Crystal	Symmetry	Case	Theory	Result
KCu2TaSe4	Pm	neutral O interstitial, 32-atom cell	MVS	computed maximum gap around the Fermi energy 1.946 eV; computed E_gap (HOMO-LUMO) 1.946 eV
Al3RhRu3Ti (1 1 0) surface	P4mm	film 4.2 angstroms in thickness	SevenNet-0 (machine-learned potential)	E_surf 1.83 J/m²
Cu2O3	Cmmm	-	HSE06	density of states within about 0.4 eV of the Fermi energy 0.126 states/eV per atom; spin polarisation in the vicinity of the Fermi level 1.55 %; maximum spin magnetic moment on a single atom 1.018 μB
RhSr2BaO5 (0 1 0) surface	Immm	film 5.9 angstroms in thickness	rVV10+SOC	work function 3.71 eV